DFT results

Task: estimate the r2SCAN on HSE06 geometries result for the As_N–Fe_Ga pair in wurtzite GaN (charge -1, spin 2, about C1 symmetry, nucleus: Ga with 4 N at 1.94 to 1.95 Å, 4.64 Å from the atom with the most spin) (remark: the isotropic part lacks core polarization; in a test radical the isotropic part was over 25% off the all-electron value).
Answer: A_iso(⁶⁹Ga) 21.6 MHz and anisotropic part (A∥ − a_iso)/2 of the ⁶⁹Ga hyperfine interaction 1.09 MHz